DFT results

* AbA–BcB–CaC–BcB–CaC–AbA-stacked 6-layer WSe2 slab, atomic planes listed from the bottom, A/B/C for anions and a/b/c for cations: rev-vdW-DF2 (remark: not checked against measurements) theoretical band gap 1.0 eV
* Al_Zn-doped MgZnO2 (Pmc21) at 12.5% site fraction, 2.6×10²¹ Al/cm³, ordered alloy, neutral dopants in a periodic supercell, undoped r2SCAN lattice parameters, without SOC: HSE06 on r2SCAN geometries (remark: not checked against measurements) band velocity renormalization v/v_undoped at the Fermi surface (corrected for Brillouin-zone folding) 1.04, spectral weight of the unfolded band at the Fermi surface 98 %, Al character of the band at the Fermi surface 1.6 %, host band weight on the substitution site before doping (at the Fermi surface) 3.9 %
* wurtzite Al0.67Sc0.33N with Ca on 8.33% of the cation sites and Hf on 8.33% of the cation sites, stress-free, one quasi-random Al24Sc16Hf4Ca4N48 cell, lowest unconstrained path found for polarization reversal in 48 formula units: r2SCAN meta-GGA (remark: not checked against measurements) switching barrier E_b 43.0 meV per formula unit
* CHCHCHCCH* → CHCHCH* + CHC* on Al-terminated NiAl(100): harmonic transition-state theory on rev-vdW-DF2 (remark: this method missed its lab check on barriers) log10 of the forward rate coefficient in s⁻¹ at 200 °C -2.1, log10 of the forward rate coefficient in s⁻¹ at 300 °C 0.5, log10 of the forward rate coefficient in s⁻¹ at 400 °C 2.4, log10 k_b (s⁻¹ per site, unit coverages) at 300 °C -1.2
* (010) surface of fluorinated β-Ga2O3, 11.6 F atoms/nm², ligand transfer F* + TiCl4 → Cl* + TiFCl3, which hands Cl to a top Ga atom (originally bonded to 3 F and 2 O; already with 2 Cl in place of as many F), 1.37 nm^2 surface supercell: ωB97M-V//r2SCAN+rVV10 (remark: not checked against measurements; the surface is metastable, as it has a lower form) energy of the most strongly bound state found relative to the separated reactants -1.94 eV
* ordered Hf0.5Zr0.5O2 in #7, gold-on-hafnium substitution, spin state with total moment 1 μB for defect charge -2 and 0 μB for defect charge -3: r2SCAN meta-GGA (remark: it has rearranged away from the named sites; this method missed its lab check) trap level E_t − E_v (2−/3−) 2.63 eV, trap depth E_c − E_t (2−/3−) 1.84 eV
* pristine Si0.5Ge0.5(100) with buckled dimers in a p(2×2) arrangement, O atom (bonded to C, and to Si of the surface) of intact adsorbed acetylacetone (enol), adsorbate coverage of 0.82 per nm²: r2SCAN+rVV10 (remark: one random arrangement of the alloy) bond length d(O-C) 1.38 angstrom, O(adsorbate)-Si(surface) bond distance 1.69 angstrom, vertical position with respect to the top non-H surface atom prior to adsorption 1.1 angstrom
* monoclinic InGaZnO4 in #10, tungsten-on-indium substitution next to a zinc monovacancy, ordered-cation cell, In site, coordination number 6 (O), d_avg = 2.19 Å, M = 0 μB (q = +1), M = 1 μB (q = 0): HISS (remark: such values missed their lab check) Franck-Condon photoionization energy for electron release from charge 0 1.94 eV, photon energy of vertical emission on hole capture at charge 0, if radiative 2.10 eV
* amorphous In-Ga-Zn-O (In:Ga:Zn = 5:1:6), O atom (bonded to 1 Ga and 3 Zn; 3.71 Å from the defect) at an O vacancy (charge +2; the missing O was bonded to 2 In and 2 Zn; nearest metals Zn at 2.2 Å, In at 2.2 Å, Zn at 2.6 Å, In at 2.6 Å and Ga at 3.3 Å): r2SCAN meta-GGA (remark: not checked against measurements; a learned potential made the glass; without the cell's charged background, about 0.2 eV higher per unit of positive charge; with the core hole its sign may differ) initial-state contribution to the O 1s binding energy shift from the average over O atoms in the defect-free film -0.45 eV, O 1s binding energy shift in the initial-state approximation, relative to the same atom without the defect -0.19 eV
* C diffusion along the Σ11 (332)[1-10] symmetric tilt grain boundary in bcc Mo: r2SCAN meta-GGA (remark: this method missed its lab check) ΔE_sub of C relative to the most stable C state there 2.14 eV, interstitial C energy relative to the most stable C site there 0.00 eV
* (001)-(2×1) surface of Si, clean away from the reaction site, reaction SnH3* → SnH2* + H* (decomposition of an adsorbed fragment; the group's H moves to a surface Si atom that is three or more bonds from its site, and its Sn atom bonds to a surface Si atom that is two bonds from its site) at the two atoms of one dimer (Si-SnH3 and Si-H), periodic surface cell, 2.36 nm²: RPBE//r2SCAN+rVV10 (remark: not checked against measurements; a state with two lone dangling bonds may have a lower, spin-polarized form) Δ_rE -0.77 eV
* nonpolar o-phase (Pbcn) ZrO2 (111) film with 3 layers of metal ions and vacuum on both sides, Miller indices referred to a 5.0 × 5.6 × 5.2 Å cell, clean surface: one-shot HSE06 on r2SCAN+rVV10 orbitals and geometries (remark: not checked against measurements; the Pbcn crystal isn't quite a minimum; it may have no barrier to the lower form; only metastable; the k-mesh can miss a band edge) electron affinity χ referenced to the bulk CBM on the side with the higher vacuum level 2.08 eV, depth of the bulk conduction band minimum below vacuum on the lower-vacuum-level side 1.63 eV
* zinc-blende InP in #216, phosphorus on the indium site next to an indium monovacancy, charge 0, spin 1/2, about Cs symmetry, nucleus: P with 4 In at 2.56 to 2.57 Å, 4.06 Å from the atom with the most spin: r2SCAN on HSE06 geometries (remark: a lower, rearranged state exists) site spin magnetisation (Voronoi-cell integration) 0.041 electrons
* cubic C in #227, osmium on a lattice site, charge +1, spin 1/2, about D2d symmetry, nucleus: C with 4 C at 1.53 to 1.54 Å, 5.05 Å from the atom with the most spin, mean of 4 alike: HSE06 hybrid DFT isotropic ¹³C hyperfine coupling constant 2.25 MHz, b(¹³C) (where A∥ = a + 2b) 0.40 MHz, site spin magnetisation (Voronoi-cell integration) 0.003 electrons, integrated p spin density inside the atomic PAW sphere 0.001 electrons
* α-cristobalite SiO2(101) with 4.9 single silanols per nm², reaction O-H* + AlH3(NEtMe2) → O-AlH2(NEtMe2)* + H2 (first ligand exchange), 1.63 nm² cell: transition-state theory on HSE06-D3(BJ)//r2SCAN+rVV10 with a ωB97M-V cluster correction (remark: r2SCAN+rVV10 missed its lab check on barriers) log10 of the rate constant (s⁻¹) for reaction from the adsorbed state at 100 °C 5.2, log10 of the rate constant (s⁻¹) for reaction from the adsorbed state at 200 °C 6.7, log10 of the rate constant (s⁻¹) for reaction from the adsorbed state at 300 °C 7.6, log10 of the rate constant (s⁻¹) for reaction from the adsorbed state at 400 °C 8.3
* bixbyite In2O3, tin-on-indium substitution next to an indium monovacancy, 6-fold O-coordinated In site (mean distance 2.18 Å) and 6-fold O-coordinated In site (mean distance 2.19 Å), total magnetic moment 1 μB for q = +1 and 0 μB for q = 0: r2SCAN + one-dimensional multiphonon theory with HSE06 coupling (remark: one charge is never the lowest (negative U); a lower electronic state was found; the host also self-traps holes; from an extrapolated curve; such values missed their lab check badly, and real capture can be far faster) direct multiphonon hole capture cross-section at 300 K, charge state 0 7.2e-15 cm²